Calculated properties

Compound	Symmetry	Case	Theory	Atomic volume [Å³ per atom]
anti-Ruddlesden–Popper Ba4As2O	I4/mmm	+1.6% biaxial strain in the (100) plane	SevenNet-l3i5 (machine-learned potential)	35